First-principles data

With GGA-PBEsol, we obtain for Fe3As (P63/mmc, No. 194) a V/N of 11.4 Å³ per atom.
With r²SCAN, we obtain for Y2CuAs2 (P63/mmc, No. 194) a near-Fermi-level density of states (DOS, window half-width ≈ 0.4 eV) of 0.302 states/eV per atom.
Calculations on a K dopant on a Ta site (K_Ta) in theta-tantalum nitride (1 in 18) with optB88-vdW yield a near-Fermi-level density of states (DOS, window half-width ≈ 0.4 eV) of 0.269 states/eV per atom.
With r²SCAN+rVV10, we obtain for the (010) surface plane of In2Al3Sb5 (Imm2, No. 44) (11.1 Å film) an E_vac − E_VBM of 4.94 eV.